Simulation summary

## HfSSe in P3m1, +1.2% shear strain between [11-20] and [1-100]
rev-vdW-DF2 results
remark: doubtful: the gap is so narrow that the bands may be crossed or inverted
theoretical smallest direct gap: 0.880 eV

## ScAlSi2O7 in C2
DFT (PBE) results
remark: doubtful: it includes the strain energy of another functional's geometry
energy of formation: -2.9 eV per atom